Computed values

With strained cells' stresses (r²SCAN), we obtain for ZnPbP₈ [P4/nmm] (temperature: 600, bands: hse06, carriers: holes, doping: 19) a longitudinal modulus CL as entered in AMSET of 67 GPa.